First-principles data

## ordered AlP$_{0.5}$As$_{0.375}$Sb$_{0.125}$ [P3m1, trigonal]
DFT (r2SCAN) results
electron band mass: 0.39 mₑ

## PdNi$_{5}$ [P$\bar{6}$m2, hexagonal]
DFT (r2SCAN) results
net magnetic moment μ: 0.65 Bohr magnetons per atom

## NaAlS$_{2}$ [R3m, rhombohedral]
hybrid DFT (HSE06) results
theoretical direct band gap: 4.036 eV

## ordered CsNa$_{0.5}$Li$_{0.5}$Se [P$\bar{4}$m2, tetragonal]
evGW@r2SCAN results
theoretical E$_{gap}$: 4.59 eV

## K$_{2}$Li$_{2}$ThO$_{4}$ [C2/m, monoclinic]
M08-SO results
theoretical direct band gap: 6.612 eV

## ZrMo$_{3}$C$_{2}$N$_{2}$ [Pmmm, orthorhombic]
TM results
D(E) averaged from about 0.2 eV below to about 0.2 eV above E$_{F}$: 0.668 states/eV per atom

## Ga$_{5}$Sb$_{3}$Te$_{3}$ [Pmm2, orthorhombic]
DFT-PBEsol results
enthalpy of formation: -0.18 eV per atom

## ordered CsAgCdTe$_{1.5}$Se$_{0.5}$ [C2, monoclinic]
DFT (r2SCAN) results
minimum optical phonon frequency ω$_{min}$ at the Γ point (imaginary modes negative): 28.40 cm-1
ε$_{∞}$ (isotropic average): 6.073
long-wavelength refractive index n$_{∞}$ averaged over polarisation directions: 2.464

## Ni3N [P6322], +2.4% biaxial strain in the (10-10) plane
DFT (r2SCAN) results
minimum optical phonon frequency ω$_{min}$ at the Γ point (imaginary modes negative): 131.8 cm-1

## SrCo$_{2}$GeP [I4mm, tetragonal]
r2SCAN+rVV10 results
D(E) averaged from about 0.2 eV below to about 0.2 eV above E$_{F}$: 0.461 states/eV per atom

## cubic perovskite cesium calcium bromide, +0.5% uniaxial strain along [001]
DFT (r2SCAN) results
theoretical E$_{gap}$: 5.17 eV

## Co2FePd5 [I4/mmm]
hybrid DFT (HSE06) results
D(E) averaged from about 0.2 eV below to about 0.2 eV above E$_{F}$: 0.251 states/eV per atom
spin polarization near the Fermi level: -51.35 %
maximum local spin moment: 3.857 μ_B